triclinic NaSiTe2 (P-1) by r²SCAN+rVV10 → ρ 4.01 g cm⁻³, E_hull (compound itself excluded from the hull) 0 meV/atom, crystal binding energy relative to isolated atoms 3.27 eV per atom
rhombohedral NiGaSn (R-3m) by r2SCAN → ρ 7.92 g cm⁻³, E_hull (compound itself excluded from the hull) 58 meV/atom, crystal binding energy relative to isolated atoms 3.81 eV per atom, DOS at E_F 0.32 per eV per atom